First-principles data

Within DFT-r2SCAN, vacancy-mediated migration of sodium in cubic RuSi in Pm-3m, cubic (replacing silicon, with a silicon-site vacancy as its partner) is found to have a Bader charge of Na in the lowest-energy configuration of 0.75 e, a μ(Na) in the lowest-energy state of 0 μ_B, a relaxation volume in the lowest-energy state of -3.4 Å³, a closest Na-Ru contact in the lowest-energy structure of 2.62 Å and a closest Na-Si contact in the lowest-energy structure of 2.85 Å. Within DFT-r2SCAN, Na migration by the vacancy mechanism in NbSi2 in P6222 (on Si's site, paired with a vacancy of Si) is found to have a Bader charge of Na in the lowest-energy configuration of 0.74 e, a μ(Na) in the lowest-energy state of 0 μ_B, a relaxation volume in the lowest-energy state of 5.6 Å³, a closest Na-Nb contact in the lowest-energy structure of 2.63 Å and a closest Na-Si contact in the lowest-energy structure of 2.69 Å.